Simulation summary

Q: What does r2SCAN meta-GGA give for rock salt InN?
A: The arithmetic mean of the Voigt and Reuss shear moduli is 106.5 GPa, the aggregate Young's modulus Y (VRH) is 268.2 GPa, the elastic tensor component C$_{11}$ is 289.2 GPa, the elastic tensor component C$_{12}$ is 134.0 GPa and the elastic tensor component C$_{44}$ is 131.6 GPa.

Task: estimate the mBJ result for BAl$_3$As$_4$ (Pm, no. 6).
Answer: calculated direct band gap 1.108 eV

Task: estimate the GGA-PBE result for CrTiSr$_2$O$_6$ (P4/mmm, no. 123) ((001) biaxial strain, ε = -1.5%).
Answer: lattice strain perpendicular to the (001) planes 1.130 %

Q: What does GGA-PBE give for Sn$_2$LaKO$_6$ (P4/mmm, no. 123) ((001) biaxial strain, ε = +1.5%)?
A: The effective mass of electrons is 0.18 m₀.

Task: estimate the PET-MAD-S 1.6 (machine-learned potential) result for Mo$_2$Hf$_2$C$_3$ (R3m, no. 160).
Answer: formation enthalpy -0.49 eV/atom

Q: What does MACE-MPA-0 (machine-learned potential) give for Mn$_5$CdSe$_6$ (C2/m, no. 12) (remark: not the ground state)?
A: The arithmetic mean of the Voigt and Reuss shear moduli is 20.74 GPa and the aggregate Young's modulus Y (VRH) is 55.67 GPa.

Task: estimate the PBE+U result for CuVSSe (Pmm2).
Answer: density of states N(E) averaged over approximately E$_F$ ± 0.2 eV 0.080 states/eV per atom, degree of spin polarisation around E$_F$ 99.99 % and maximum local spin moment 1.975 Bohr magnetons

Task: estimate the SevenNet-l3i5 (machine-learned potential) result for MnCu$_2$GeS$_4$ (Pmn2$_1$, no. 31).
Answer: volume per atom 19.3 Å³ per atom